Computed values

Task: estimate the HSE06 result for near-interfacial V_O in an amorphous Al2O3/InGaZn4O7 bilayer, both layers amorphous (0.7 Å into the amorphous Al2O3 from interface 1, at a site bonded to 2 Al + 1 Zn) (remark: one site in one model; one charge is only metastable; includes a wider rearrangement of the stack; not converged with the cell's size; a lower structure may be missing; this method missed its lab check; includes rebonding).
Answer: Franck–Condon (vertical) transition level from charge +1 to +2, above Ev of a-InGaZn4O7 0.51 eV, relaxation energy after the vertical transition from charge +1 to +2 3.43 eV and ΔQ (+2/+1) 11.9 amu^½ Å